{"compound": "bare Pt(111)", "system": "reaction Hf(NMe2)4 → C8H23HfN4* + H* (by C-H scission; Hf(NMe2)4 = tetrakis(dimethylamido)hafnium) at a full inhibitor layer of butanethiol (bound by BuSH → C4H9S* + ½ H2; 5.4 per nm²), less one molecule per cell,, 1.67 nm² cell, gas at 10 Pa", "method": "transition-state theory on r²SCAN+rVV10", "remark": "not checked against measurements; a product has no bond to the surface, and might desorb; an unconfirmed saddle; with estimated vibrations", "log10 of the back-reaction rate constant in s⁻¹ at 250 °C": 7.2}
{"compound": "hydrogen-passivated Si(111) surface with one H per outermost Si atom", "system": "C atom (in C5H3F6O2; bonded to H and 2 C) of reacted hexafluoroacetylacetone (enol) (turned into C5H3F6O2 (with H from the slab, on Si)), coverage 0.87 per nm²", "method": "r²SCAN on r²SCAN+rVV10 geometries", "remark": "other products may be lower", "ground-state Bader charge of C [e]": 0.19, "Bader charge on C in the core-hole state, including the charge of the hole [e]": -1.20, "Bader electrons gained by the adsorbate upon core-hole creation (overestimates the charge transfer)": 0.11}
{"compound": "the gas-phase ligand exchange Ru(CH3)Cp(CO)2 + SiH2Cl2 → RuCpCl(CO)2 + SiH2ClCH3", "method": "transition-state theory with Eckart tunneling on ωB97M-V//ωB97X-D3(BJ)", "remark": "not checked against measurements; part of the path wasn't followed, so the barrier may be higher", "log10 k_HPL at 100 °C (k in cm³/molecule/s)": -32.8, "log10 k_HPL at 200 °C (k in cm³/molecule/s)": -29.1, "log10 k_HPL at 300 °C (k in cm³/molecule/s)": -26.6, "log10 k_HPL at 400 °C (k in cm³/molecule/s)": -24.8}
{"compound": "gaseous TaCl4(NH2)", "method": "PBE0-D3(BJ)", "dipole moment [D]": 2.25, "ε_HOMO [eV]": -8.74, "computed HOMO–LUMO gap [eV]": 5.41, "zero-point correction [kJ mol⁻¹]": 82.4, "S⦵(298 K) [J/(mol K)]": 406, "harmonic frequency of the strongest IR band [cm-1]": 364}
{"compound": "added Zn atom in a-Ta₂O₅", "system": "Fermi level at mid-gap", "method": "r²SCAN+rVV10 on r²SCAN geometries", "remark": "not checked against measurements; a learned potential made the glass", "thermodynamically stable charge state [e]": 2}
{"compound": "HI on Si-terminated TiSi(210) (b < c < a setting)", "method": "RPBE//rev-vdW-DF2", "remark": "the same calculation in rev-vdW-DF2 missed its lab check on binding energies", "Gibbs adsorption energy within the harmonic approximation at 200 °C and 10 Pa [eV]": 0.89, "Gibbs adsorption energy within the harmonic approximation at 300 °C and 10 Pa [eV]": 1.11, "Gibbs adsorption energy within the harmonic approximation at 400 °C and 10 Pa [eV]": 1.33}
{"compound": "Ca and Zr co-doped wurtzite Al₀.₇₅Sc₀.₂₅N (8.33% and 8.33% of cation sites, respectively)", "system": "stress-free, one quasi-random Al28Sc12Zr4Ca4N48 cell, single domain", "method": "r²SCAN", "remark": "the same calculation in r2SCAN+rVV10 missed its lab check", "piezoelectric charge constant d33 [pm/V]": 25.8, "piezoelectric charge constant d31 [pm/V]": -9.5, "piezoelectric charge constant d15 [pm/V]": -2.9, "effective piezoelectric coefficient d33,f of a clamped film along c [pm/V]": 13.20}
{"compound": "CO₂* -> CO* + O* on δ-Ni₂Si(100) with Ni termination, in the b < a < c setting", "method": "RPBE//rev-vdW-DF2", "ETS − E(gas-phase reactant) [eV]": 0.81}
{"compound": "Al(N(CH3)2)(CH3) adsorbed on Mo(110)", "method": "rev-vdW-DF2", "q_Bader(ads) [e]": 0.06, "ΔΦ_ads at an area of 1.12 nm² per adsorbate [eV]": -0.54, "harmonic ν_max of the adsorbate [cm-1]": 3025}
{"compound": "Ru(0001) clean surface", "system": "reaction H2 → H* + H* (dissociative adsorption), 1.01 nm² cell", "method": "r²SCAN+rVV10", "remark": "not checked against measurements", "ΔE_ads before reaction (negative if bound) [eV]": -0.68, "energy of the product relative to the separated reactants [eV]": -1.38, "reaction energy ΔE, separated reactants → product, at the most favorable site found [eV]": -1.43}
{"compound": "clean Co(0001) surface", "system": "bis(ethylcyclopentadienyl)ruthenium adsorbed on a full inhibitor layer of 3-hexyne (bound by hexyne → C6H9* + ½ H2; 3.4 per nm²), 1.47 nm² cell", "method": "transition-state theory on r²SCAN+rVV10", "remark": "not checked against measurements; with estimated vibrations", "Arrhenius activation energy of molecular desorption at 250 °C [eV]": 0.63, "log10 A (s⁻¹), molecular desorption, 250 °C": 18.2, "150 °C rate constant for desorption as the intact molecule, as log10(k/s⁻¹)": 10.7, "250 °C rate constant for desorption as the intact molecule, as log10(k/s⁻¹)": 12.2}
{"compound": "amorphous In₂O₃", "system": "O atom (bonded to 3 In at 2.09 to 2.12 Å), defect-free, quenched sample 3", "method": "r²SCAN with semicore states", "remark": "such values missed their lab check; a learned potential made the glass", "¹⁷O C_Q [MHz]": 4.06}